Calculated properties

Q: What does the RPA on formation and cohesion (on r²SCAN's orbitals) give for ZnAlPS [R3m, #160]?
A: The RPA atomization energy per atom is 3.53 eV/atom and the RPA energy of formation ΔEf is -0.93 eV/atom.

Task: estimate the the RPA on formation and cohesion (on r²SCAN's orbitals) result for Rh8Pd [I4/mmm].
Answer: RPA atomization energy per atom 5.39 eV/atom and RPA energy of formation ΔEf 0.028 eV/atom

Q: What does the RPA on formation and cohesion (on r²SCAN's orbitals) give for Mg5TeSe4 [I-4m2]?
A: The RPA atomization energy per atom is 3.28 eV/atom and the RPA energy of formation ΔEf is -1.42 eV/atom.

Task: estimate the the RPA on formation and cohesion (on r²SCAN's orbitals) result for IrO2 [P42/mnm, #136].
Answer: RPA atomization energy per atom 4.85 eV/atom and RPA energy of formation ΔEf -0.80 eV/atom
In experiments on it, the cohesive energy is 4.6736 eV per atom (tetragonal, 0 K) and the formation enthalpy is -57.4 kcal/mol, or -0.83 eV/atom (298 K).

Task: estimate the the RPA on formation and cohesion (on r²SCAN's orbitals) result for Nb7S8 [P3m1].
Answer: RPA atomization energy per atom 5.86 eV/atom and RPA energy of formation ΔEf -1.15 eV/atom

Task: estimate the the RPA on formation and cohesion (on r²SCAN's orbitals) result for Zn5SeS4 [I-4m2, #119].
Answer: RPA atomization energy per atom 2.88 eV/atom and RPA energy of formation ΔEf -1.00 eV/atom

Q: What does the RPA on formation and cohesion (on r²SCAN's orbitals) give for Ba2(BO3)Br [P-3m1, #164]?
A: The RPA atomization energy per atom is 5.53 eV/atom and the RPA energy of formation ΔEf is -2.99 eV/atom.

Q: What does the RPA on formation and cohesion (on r²SCAN's orbitals) give for natroxalate (Na2C2O4)?
A: The RPA atomization energy per atom is 4.93 eV/atom and the RPA energy of formation ΔEf is -1.68 eV/atom.
As measured, it has a formation enthalpy of -1318 kJ/mol (298 K).

Task: estimate the the RPA on formation and cohesion (on r²SCAN's orbitals) result for L12 YTl3.
Answer: RPA atomization energy per atom 3.00 eV/atom and RPA energy of formation ΔEf -0.27 eV/atom

Task: estimate the the RPA on formation and cohesion (on r²SCAN's orbitals) result for NaLi3(NH2)4 [I-4, #82].
Answer: RPA atomization energy per atom 3.16 eV/atom and RPA energy of formation ΔEf -0.473 eV/atom

Q: What does the RPA on formation and cohesion (on r²SCAN's orbitals) give for SrMo6Se8 [R-3, #148]?
A: The RPA atomization energy per atom is 4.72 eV/atom and the RPA energy of formation ΔEf is -0.817 eV/atom.

Q: What does the RPA on formation and cohesion (on r²SCAN's orbitals) give for Cu4GaSn [P-6m2, #187]?
A: The RPA atomization energy per atom is 3.16 eV/atom.